First-principles data

* ordered GaTe0.125Se0.875 [P3m1, trigonal]: PET-OMat-S+D3(BJ) (machine-learned potential) formation energy -0.5 eV/atom
* PtSSe [C2, monoclinic]: PET-OMat-S (machine-learned potential) (remark: doubtful: it includes the strain energy of another functional's geometry) formation energy -0.3 eV/atom
* cubic BaPbO3: r2SCAN (remark: doubtful: it includes the strain energy of another functional's geometry) formation energy -1.9 eV/atom
* Si3Se2O4 [C2, monoclinic]: WC formation energy -1.8 eV/atom
* PdCo3GeSi3 [Pm]: PBE (remark: doubtful: it includes the strain energy of another functional's geometry) formation energy -0.4 eV/atom
* AlB2N3 [Fmm2, orthorhombic]: MACE-MPA-0 (machine-learned potential) (remark: doubtful: it includes the strain energy of another functional's geometry) formation energy -1.0 eV/atom
* Ti5V3Si8 [Cmmm, orthorhombic]: LDA (remark: doubtful: it includes the strain energy of another functional's geometry) formation energy -0.5 eV/atom
* CoNi3Si8 [Cmmm, orthorhombic]: r2SCAN formation energy -0.4 eV/atom
* InVC2 [P63mc, hexagonal]: PBE (remark: doubtful: it includes the strain energy of another functional's geometry) formation energy 0.7 eV/atom
* Sc4RuZnGa2 [R-3m, rhombohedral]: PBEsol formation energy -0.6 eV/atom
* HgCdS2 [P4/mmm]: PBE formation energy -0.4 eV/atom
* Hg6S5Se [P3m1, trigonal]: LDA (remark: doubtful: it includes the strain energy of another functional's geometry) formation energy -0.3 eV/atom
* In4NPAs2 [Pm]: PBEsol+D3 formation energy -0.1 eV/atom
* CoZrN2Cl [F222, orthorhombic]: PBEsol formation energy -0.5 eV/atom
* ordered W0.5Mo0.5S2 [P-3m1, trigonal]: rev-vdW-DF2 formation energy -1.0 eV/atom
* SnWS2Se2 [P2/m, monoclinic]: PET-OMat-S (machine-learned potential) (remark: doubtful: it includes the strain energy of another functional's geometry) formation energy -0.3 eV/atom